- amorphous In-Ga-Zn-O (In:Ga:Zn = 2:1:1), O atom (bonded to 2 In, 1 Ga and 1 Zn; 3.83 Å from the defect) at an O vacancy (charge 0; the missing O was bonded to 3 In and 1 Zn; nearest metals In at 1.8 Å, Zn at 2.1 Å, In at 2.3 Å, In at 2.3 Å and Ga at 3.3 Å): r²SCAN (remark: such values missed their lab check; a learned potential made the glass) quadrupole coupling C_Q of ¹⁷O -2.79 MHz, field-gradient asymmetry η 0.79